We ran r²SCAN+rVV10//rev-vdW-DF2 on CH<sub>3</sub>CH<sub>2</sub>CH<sub>2</sub>CH<sub>3</sub>(ads) → CH<sub>3</sub>CH<sub>2</sub>CH<sub>2</sub>CH<sub>2</sub>(ads) + H(ads) on the Rh(211) surface (remark: not checked against measurements; the slab's lower magnetic state isn't used) and found that its reaction energy at infinite separation of the adsorbed species is -0.35 eV.

When the etch step (*N)2SiF2 + HF(g) + NH3(g) → (*N)SiF3 + *NH + NH3(g) (HF breaking the Si-N back bond, with NH3 as the proton's relay; once the site has reacted with 1 HF) on amorphous Si<sub>3</sub>N<sub>4</sub> surface terminated with 4.3 NH<sub>2</sub> and 4.3 NH per nm² (at the silicon atom that originally has 1.59 and 1.61 Å Si-F bonds and 1.73 and 1.75 Å Si-N bonds, losing the 1.75 Å bond, 1.16 nm² per cell) is calculated with rev-vdW-DF2//r²SCAN+rVV10 (remark: not checked against measurements; its edge-sharing tetrahedra may be unusually reactive; one patch of a glass that a learned potential made; one site of one small amorphous model; the surface is metastable, as it has a lower form), the ΔE<sub>rxn</sub> with reactants and products at infinite separation is -1.26 eV, the E(adsorbed products) − E(separated reactants) is -1.69 eV and the desorption energy of the gas-phase product is 0.42 eV.

We ran rev-vdW-DF2//r²SCAN+rVV10 on the reaction N-H* + SiMe3(NMe2) → N-SiMe3* + HNMe2 (SiMe3(NMe2) = (dimethylamino)trimethylsilane) on α-cristobalite SiO<sub>2</sub>(101) slab terminated with NH<sub>2</sub> at 4.9 groups/nm² (simulation cell cross-section 1.63 nm²) (remark: not checked against measurements; the slab has a lower form; the surface is metastable, as it has a lower form) and found that its reaction energy with the products still adsorbed, referenced to the separated reactants is -0.73 eV, its reaction energy between isolated reactants and isolated products is -0.39 eV and its product desorption energy is 0.34 eV.

When the splitting of surface-bound CH<sub>3</sub>CH<sub>2</sub>OH into surface-bound CH<sub>3</sub>CHOH and one H adatom on Ru(0001) with C6H5C2H5 preadsorbed at an areal density of 1.3 nm⁻² (1.59 nm² cell, PhEt: ethylbenzene) is calculated with r²SCAN+rVV10//rev-vdW-DF2 (remark: not checked against measurements), the reaction energy at infinite separation of the adsorbed species is -0.21 eV.

When the reaction NH* + O* → OH* + N* on Si-terminated ZrSi2(021) (axes c < a < b) is calculated with rev-vdW-DF2 (remark: not checked against measurements), the reaction energy at infinite separation of the adsorbed species is 0.69 eV.

We ran optB88-vdW//rev-vdW-DF2 on CH<sub>3</sub>C(C)CH<sub>3</sub>(ads) → CH<sub>3</sub>C(C)CH<sub>2</sub>(ads) + H(ads) on the W(110) surface (remark: not checked against measurements) and found that its reaction energy at infinite separation of the adsorbed species is -0.57 eV.

We ran r²SCAN+rVV10 on the reaction H* + H* → H2(g) (recombinative desorption) at two neighbouring top atoms (Si-H and Ge-H) on H-covered Si(111) (1.15 nm² cell) (remark: not checked against measurements) and found that its overall reaction energy, products separated is 2.04 eV, its reaction energy to the adsorbed products, before desorption is 2.01 eV and its E<sub>des</sub> of the gaseous product is 0.04 eV.

We ran RPBE//r²SCAN+rVV10 on the reaction O-H* + W(NtBu)2(NMe2)2 → O-W(NtBu)2(NMe2)* + HNMe2 (first ligand exchange) on hydroxylated (0001) surface of α-Al<sub>2</sub>O<sub>3</sub> with a bridging OH density of 15.3 nm⁻² (periodic surface cell, 1.37 nm²) (remark: not checked against measurements; other bonds change too) and found that its energy of the separated products relative to the separated reactants is 0.36 eV and its reaction energy to the adsorbed product state, referenced to the separated reactants, before desorption is 2.01 eV.

When the reaction Si-O + HCl → Si-Cl + H-O of one molecule with one Si-O bond in fluorinated silica glass (SiOF) at 7 at.% F (simulated as Si<sub>36</sub>F<sub>8</sub>O<sub>68</sub>) (breaking one 1.63 Å bond, chosen for its low saddle-point energy, between an attacked Si with 4 O ligands and a leaving O linking 2 Si at an angle of 132°) is calculated with r²SCAN+rVV10 (remark: this method missed its lab check on reaction energies; the glass is a bond-switching model), the overall reaction energy from the free gas molecule and guest-free glass to the product (negative if downhill) is 0.72 eV.

When the reaction Al(CH3)Cl* → AlCl* + CH3* on Al-terminated Al3Ti(110) is calculated with RPBE//rev-vdW-DF2 (remark: this method puts whole depositions too far uphill), the reaction energy at infinite separation of the adsorbed species is 0.41 eV.

When MoOBr<sub>3</sub>* → MoBr<sub>3</sub>* + O* on the Si-terminated tetragonal MoSi<sub>2</sub>(112) surface is calculated with optB88-vdW//rev-vdW-DF2 (remark: this method puts whole depositions too far uphill), the reaction energy at infinite separation of the adsorbed species is -0.77 eV.

We ran r²SCAN+rVV10//rev-vdW-DF2 on CH<sub>3</sub>CH* dissociation into CH<sub>3</sub>* and CH* on the Co/Si-terminated CoSi(100) surface (remark: not checked against measurements; the slab's lower magnetic state isn't used) and found that its reaction energy at infinite separation of the adsorbed species is 0.03 eV.